With r2SCAN+rVV10, we obtain for the ψ-In2Au3 (01-11) surface a surface energy of 0.97 J/m².
Calculations on ZnMgGe2As4 in No. 82 with TASK yield a calculated excess of the least direct gap over the band gap in TASK of 0.00 eV.